Simulation summary

With r2SCAN+rVV10, we obtain for wurtzite AlN alloyed with Mg and V at 25% and 12.5% of the cation sites, respectively (zero stress, one Al30Mg12V6N48 special quasirandom structure (SQS)) (remark: this method missed its lab check; the gap is narrow, which makes responses unsure) an optical permittivity perpendicular to c of 5.31 and an optical permittivity along c of 5.98.
Calculations on the gas-phase reaction SiMe3(NEt2) + HF → SiMe2F(NEt2) + CH4 with transition-state theory on PBE0-D3(BJ) (remark: not checked against measurements; the barrier from the reactants' complex may be much higher) yield a log10 of the rate per molecule in s⁻¹ under 100 Pa of the co-reactant (200 °C) of -12.2, a log10 of the rate per molecule in s⁻¹ under 100 Pa of the co-reactant (300 °C) of -9.7 and a log10 of the rate per molecule in s⁻¹ under 100 Pa of the co-reactant (400 °C) of -8.0.